Computed values

compound; system; functional; remark; result
5-fold site on the ScF3(100) surface; "ligand transfer F* + BCl3 → Cl* + BFCl2, which hands Cl to a top Sc atom (originally bonded to 5 F; already with 2 Cl in place of as many F), 1.62 nm² supercell"; HSE06-D3(BJ)//r2SCAN+rVV10; "r2SCAN+rVV10 missed its lab check on barriers; a higher saddle may lie on the way; other bonds change too; the saddle covers only a later part of the step"; "activation barrier (from the adsorbed state) 0.28 eV; transition-state energy (relative to the separated reactants) -0.99 eV; overall barrier (largest rise from any state to a later one, desorption included) 1.25 eV"
Cl/Ge(100)-(2×1) (two Cl per dimer, one on each atom); recoil ejection of GeCl from the surface, kick 25° from the outward normal at a random open azimuth to the group GeCl as a whole, which has 3 Ge-Ge bonds to the surface and whose Ge lies 2.03 Å below the highest atom, 1.28 nm² cell at 0 K, one trajectory after a recoil of 6.356 eV, the departing fragment being the kicked atoms with any ligands that hung on them, less any that have broken away; r2SCAN molecular dynamics; -; "force pulling the departing fragment back (at 198.44 fs) -0.11 eV/Å; force pulling the departing fragment back (at 242.41 fs) 0.96 eV/Å; force pulling the departing fragment back (at 304.89 fs) -1.99 eV/Å; force pulling the departing fragment back (at 354.01 fs) 1.16 eV/Å"